Y4AsTe3 (I4/mmm), (100) surface, 9.0 Å film by GGA-PBEsol -> work function 3.0 eV
ZrNb3C3 (No. 160), (11-20) face, film 7.9 angstroms in thickness by r²SCAN+SOC -> work function 3.4 eV